The (110) surface of ScFeIrRh (space group F-43m) (4.4 Å film) was studied in BLYP, where its WF equals 3.09 eV. Within DFT (PBEsol), a tetragonal W5As4(110) slab (space group I4/m) (6.8 Å slab) is found to have a WF of 4.19 eV.